As1 P1 S8 Sc2 (space group P1)
functional: vdW-DF2
CBM effective mass: 1.09 m_e

TlInTiF6 (space group Cm), (010) surface, 9.1 Å film
functional: r²SCAN
calculated min. direct gap: 2.774 eV

RbNaS (space group P4/nmm), (100) surface, 4.7 Å film
functional: HSE06
calculated Eg: 2.19 eV

Ag4 Cu3 (001) (space group I4/mmm), 12.6 Å slab
functional: SCAN+rVV10
workfunction: 4.35 eV

Al1 Ga1 Hg1 Se2 Te2 (space group P1)
functional: r²SCAN
crystallographic density Dx: 5.696 g/cm³
nearest-neighbor distance averaged over all atoms: 2.520 angstrom
length of lattice vector a: 5.981 angstrom
b-axis lattice constant: 6.061 angstrom
lattice parameter c: 7.029 angstrom
average distance d_avg from Ga to the 4 nearest atoms: 2.537 angstrom

Y6P3TeSe2 (space group P-1), S substituting for Se, 1 in 6
functional: HSE06
N(E) within ~0.4 eV of EF: 0.281 states/eV per atom

Hf4ZrS8Te2, neutral Zr-on-Hf antisite (5-fold site) in a sheet, 30-atom cell, from the pure elements
functional: MACE-MPA-0 (machine-learned potential)
formation energy E_f: 0.16 eV

Ge2 Ta3 (100) (space group P4/mbm), 3.4 Å slab
functional: r2SCAN+SOC
surface energy σ: 2.44 J m-2

Al1 Hf6 N1 (space group R-3)
functional: mBEEF
calculated Eg: 0.00 eV

InBP2 (space group P3m1)
functional: r²SCAN
atomic volume: 18.2 Å³ per atom

CuAsO2, neutral O vacancy in a sheet, 32-atom cell
functional: HSE06
calculated largest energy gap near the Fermi level: 2.939 eV
calculated energy of the lowest unoccupied state relative to the highest occupied state: 2.939 eV

Al3 Cu2 Ni2 (space group R3m)
functional: MS0
remark: doubtful: it includes the strain energy of another functional's geometry
enthalpy of formation: -0.10 eV/atom

Cu1 Mo1 Pt2 (110) (space group P4/mmm), 7.8 Å slab
functional: HSE06
calculated Eg: 0.00 eV

Co1 Fe3 Ge6 Mn6 (space group P312)
functional: PBEsol
enthalpy of formation: -0.13 eV/atom

Cs3IrF6 (space group C2/m), (010) surface, 12.8 Å film
functional: r²SCAN
E_vac − E_CBM: 1.01 eV

CoTeS2 (space group R-3m), P substituting for S, 12.5% P
functional: r2SCAN+rVV10
N(E) within ~0.4 eV of EF: 0.367 states/eV per atom

Ti1 W2 (space group Fd-3m), Hf at the Ti position (HfTi), 1/8 substitution
functional: r2SCAN-L
energy of substitution: -0.63 eV

B2 Co5 Ni1 (space group Pmn2₁), C at the B position (CB) (site 2 of 2), 1/8 substitution
functional: PBEsol+DMFT
largest long-lived d-shell local moment in the paramagnetic state: 0.517 μ_B
largest instantaneous d-shell magnetic moment: 1.511 μ_B

Al1 Fe2 Ga1 (space group Fm-3m), neutral Fe on the Al site (FeAl), 32-atom cell, chemical potentials of the pure elements
functional: HSE06
remark: doubtful: it includes the strain energy of another functional's geometry
formation energy E_f: -3.82 eV

beta-strontium carbodiimide (10-10), 4.6 Å slab
functional: PBEsol
surface energy σ: 0.96 J m-2

As2 Cl1 Cu2 F9 (space group P1), well-separated dopants
functional: r2SCAN+D3(BJ)
remark: not the ground state
length of lattice vector a: 6.986 angstrom
b-axis lattice constant: 8.447 angstrom
lattice parameter c: 8.362 angstrom
shortest Cl–Cl distance: 4.137 angstrom

Nb2 S8 V1 W1 (space group Pmm2), neutral vacancy on the Nb sublattice (v_Nb) (site 2 of 2), 24 atoms/cell
functional: PBEsol
maximum atom-resolved spin moment: 0.000 μ_B

C4 Ta2 W1 Zr1 (space group I-4m2), neutral vacancy on the W sublattice (VW), 32 atoms/cell
functional: optPBE-vdW
N(E) within ~0.4 eV of EF: 0.318 states/eV per atom

CaRuB (space group P4/nmm), neutral Ru interstitial, 24-atom cell, from the pure elements
functional: HSE06
remark: doubtful: it includes the strain energy of another functional's geometry
formation energy E_f: 1.26 eV